DFT results

r²SCAN+rVV10 predicts that a neutral Si vacancy (site 3 of 3) in SiC (Imm2) (30-atom cell) has a density of states within about 0.4 eV of the Fermi energy of 0.141 states/eV per atom.
optB88-vdW predicts that Co(Sc) in rock-salt ScS (1 in 16) has a density of states within about 0.4 eV of the Fermi energy of 0.529 states/eV per atom.
HSE06 predicts that Sc4GeTe4 (C2/m) has a density of states within about 0.4 eV of the Fermi energy of 0.073 states/eV per atom.
HSEsol gives Se(S) in Co2AgS4 (I41/amd) (1 in 16) a density of states within about 0.4 eV of the Fermi energy of 0.313 states/eV per atom.
HISS gives Sr substituting for U in UAl2 (Fd-3m) (1 in 8) (remark: doubtful: the cells may be in different spin or electronic states, so their differences needn't come from the stated change) a density of states within about 0.4 eV of the Fermi energy of 0.469 states/eV per atom, a near-EF spin polarization of 6.06 %, a cell spin magnetic moment of 19.38 Bohr magnetons and a maximum spin magnetic moment on a single atom of 2.342 Bohr magnetons.
HSE12s gives neutral Ta(Pd) in Ta2PdSe6 (C2/m) (45-atom cell) a density of states within about 0.4 eV of the Fermi energy of 0.168 states/eV per atom.
r²SCAN+SOC predicts that neutral V(Hf) (site 2 of 2) in YSc2Hf3N6 (C2/m) (36-atom cell) has a density of states within about 0.4 eV of the Fermi energy of 0.188 states/eV per atom.
r²SCAN gives Li(Cu) (site 1 of 4) in Mg3Cu8In (Cm) (1 in 24) a density of states within about 0.4 eV of the Fermi energy of 0.381 states/eV per atom.
TM gives D019 WCo3 a density of states within about 0.4 eV of the Fermi energy of 0.728 states/eV per atom, a near-EF spin polarization of -2.87 % and a maximum spin magnetic moment on a single atom of 0.397 Bohr magnetons.
r²SCAN predicts that neutral V(Cu) (next to 3 Al and 9 Cu) in Ag3Cu2Al3 (P3m1) (32-atom cell) has a density of states within about 0.4 eV of the Fermi energy of 0.284 states/eV per atom.
HSE06 predicts that Pb(Sn) in FeZnSnO4 (Imma) (1 in 4) has a density of states within about 0.4 eV of the Fermi energy of 0.012 states/eV per atom, a cell spin magnetic moment of 18 Bohr magnetons and a maximum spin magnetic moment on a single atom of 3.891 Bohr magnetons.
r²SCAN gives Fe(Co) (site 5 of 5) in Ru2Rh3Co5 (P3m1) (20% Fe) a density of states within about 0.4 eV of the Fermi energy of 1.013 states/eV per atom, a near-EF spin polarization of -24.50 %, a cell spin magnetic moment of 11.82 Bohr magnetons and a maximum spin magnetic moment on a single atom of 3.028 Bohr magnetons.
r²SCAN+rVV10 gives Sr2Pd4Sn3As (P-4m2) a density of states within about 0.4 eV of the Fermi energy of 0.451 states/eV per atom.
r²SCAN predicts that YNi4As2 (P42/mnm) has a density of states within about 0.4 eV of the Fermi energy of 0.739 states/eV per atom.
WC predicts that La2Pd5Zn2 (P4/mmm) has a density of states within about 0.4 eV of the Fermi energy of 0.456 states/eV per atom.
PBEsol predicts that Ni(Co) (8-fold site) in MnCo3Ga4 (P4/mmm) (1 in 12) has a density of states within about 0.4 eV of the Fermi energy of 0.545 states/eV per atom, a near-EF spin polarization of -6.98 %, a cell spin magnetic moment of 9.556 Bohr magnetons and a maximum spin magnetic moment on a single atom of 2.399 Bohr magnetons.
r²SCAN+rVV10 gives a neutral Ni vacancy in YNi2Ga (P63/mmc) (32-atom cell) a density of states within about 0.4 eV of the Fermi energy of 0.583 states/eV per atom.
r²SCAN predicts that WNi2Pt4Cu5 (Cm) has a density of states within about 0.4 eV of the Fermi energy of 0.524 states/eV per atom and an E_mix (ref. WPt6Cu5 and WNi6Cu5, both Cmmm) of -8.417 meV/atom.
LDA+SOC predicts that Cu3Au-type PtCu3 has a density of states within about 0.4 eV of the Fermi energy of 0.509 states/eV per atom.
rev-vdW-DF2 predicts that Mg6Pd2AlGa (Pmm2) has a density of states within about 0.4 eV of the Fermi energy of 0.345 states/eV per atom.
r²SCAN predicts that Sc(Ta) in C15 TaV2 (Fd-3m) (1 in 8) has a density of states within about 0.4 eV of the Fermi energy of 1.489 states/eV per atom.
OFR2 predicts that NbW3S7Te (P3m1) has a density of states within about 0.4 eV of the Fermi energy of 0.223 states/eV per atom.
rVV10 gives Sb(Ti) (15-fold site) in D88 Ti5Si3 (1 in 20) a density of states within about 0.4 eV of the Fermi energy of 0.800 states/eV per atom.
r²SCAN predicts that neutral V(F) (next to 1 In and 1 Ni) in Ag2InNiF8 (P2/m) (24-atom cell) has a density of states within about 0.4 eV of the Fermi energy of 0.325 states/eV per atom, a near-EF spin polarization of -7.22 %, a cell spin magnetic moment of 3.877 Bohr magnetons and a maximum spin magnetic moment on a single atom of 1.764 Bohr magnetons.